| crystal | system | theory | remark | ΔE‡ relative to the adsorbed reactants [eV] | transition-state energy relative to the separated reactants [eV] | reverse activation energy [eV] |
|---|---|---|---|---|---|---|
| a-SiO2 (1.4 free OH nm⁻²) | etch step (*O)3Si(OH) + HF(g) → (*O)2SiF(OH) + *OH (HF breaking the Si-O back bond, with a neighbouring group of the surface as the proton's relay), initial coordination shell of the reacting Si: 4 O at 1.62, 1.63, 1.65 and 1.66 Å, scissile bond 1.63 Å, supercell area 1.45 nm² | HSE06-D3(BJ)//r2SCAN+rVV10 with a ωB97M-V cluster correction | r2SCAN+rVV10 missed its lab check on barriers; one patch of a glass that a learned potential made; one site of one small amorphous model; other bonds change too; the surface is metastable, as it has a lower form | 1.45 | 1.09 | 2.45 |